Simulation summary

Q: What does r²SCAN+rVV10 give for Tl3SbS4 (P-1, No. 2)?
A: The density is 6.51 g/cm³, the energy above competing phases is -11 meV/atom and the cohesive energy is 3.16 eV/atom.
When Tl3SbS4 (P1) is measured, the density is 6.45 g/cm³ (X-ray density, X-ray diffraction).

Q: What does r²SCAN give for Sc4Se4S (C2/m, No. 12)?
A: The density is 4.51 g/cm³, the energy above competing phases is 14 meV/atom, the cohesive energy is 5.23 eV/atom and the states at Fermi level is 0.38 per eV per atom.

Task: estimate the r²SCAN result for RhF3 (R-3c, No. 167).
Answer: density 5.67 g/cm³, energy above competing phases -268 meV/atom and cohesive energy 3.83 eV/atom

Task: estimate the r²SCAN+rVV10 result for Bi4Ga4CdS (R3m, No. 160).
Answer: density 6.92 g/cm³, energy above competing phases 22 meV/atom, cohesive energy 2.81 eV/atom and states at Fermi level 0.02 per eV per atom

Q: What does r²SCAN give for Sr3GeS4 (R3m, No. 160)?
A: The density is 3.58 g/cm³, the energy above competing phases is 30 meV/atom and the cohesive energy is 4.55 eV/atom.

Q: What does r²SCAN give for Ag2PbI4 (I422)?
A: The density is 6.32 g/cm³, the energy above competing phases is 92 meV/atom and the cohesive energy is 2.36 eV/atom.

Q: What does r²SCAN give for AuYGe (P63mc, No. 186)?
A: The density is 9.48 g/cm³, the energy above competing phases is -101 meV/atom, the cohesive energy is 4.73 eV/atom and the states at Fermi level is 0.13 per eV per atom.

Task: estimate the optB86b-vdW result for 2H-TaS2.
Answer: density 7.09 g/cm³, energy above competing phases -8 meV/atom and states at Fermi level 0.79 per eV per atom
As measured, it has a density of 6.86 g/cm³ (hexagonal).

Task: estimate the r²SCAN result for MgB2O4 (I-4, No. 82).
Answer: density 3.16 g/cm³, energy above competing phases 50 meV/atom and cohesive energy 6.35 eV/atom

Q: What does r²SCAN give for CdCu2Zr2 (P4/mbm, No. 127)?
A: The density is 7.85 g/cm³, the energy above competing phases is 17 meV/atom, the cohesive energy is 4.24 eV/atom and the states at Fermi level is 0.75 per eV per atom.

Task: estimate the r²SCAN result for Li2PtH2 (I4/mmm).
Answer: density 7.12 g/cm³, cohesive energy 3.25 eV/atom and states at Fermi level 0.093 per eV per atom

Task: estimate the r²SCAN result for Ba2ThPoO6 (R-3).
Answer: density 7.63 g/cm³, energy above competing phases 14 meV/atom and cohesive energy 5.71 eV/atom